DFT results

rev-vdW-DF2 predicts that Ge2SeTe (Pmn21, #31) has an average volume per atom of 25.8 Å³ per atom.